First-principles data

Ta$_{2}$F (Fmmm), S-on-F substitution (SF), 1-in-12 replacement | PBEsol | electronic DOS in a window of about ±0.4 eV centered on the Fermi energy 0.658 states/eV per atom